DFT results

compound & space group & case & functional & reflectance difference between polarizations at 555 nm [points] \\
\hline
Cu4MgNiGa2S8 & I-4m2, tetragonal & wavelength: 555, thickness: 200 & DFT (r2SCAN) & 1 \\
Ge3Te2Cl6 & P-3, trigonal & wavelength: 555, thickness: 200 & r2SCAN+rVV10 & 2 \\
Al3CrZr24N32 & Pm-3m, cubic & wavelength: 555, thickness: 200 & DFT (r2SCAN) & 0 \\
Sc2ZrN3 & P-3m1, trigonal & - & DFT (r2SCAN) & 0 \\